First-principles data

Crystal	Space group	Functional	Formation energy per atom [eV atom⁻¹]
orthorhombic Ga$_2$Os	#70	DFT (PBEsol)	-0.2
orthorhombic Ni$_2$CuCo$_3$Mn$_2$	#69	DFT (PBEsol)	0.1